Mo2NbCN2 (space group Pm, No. 6) by PBEsol => mean radius of the first coordination shell around the molybdenum site 2.077 angstrom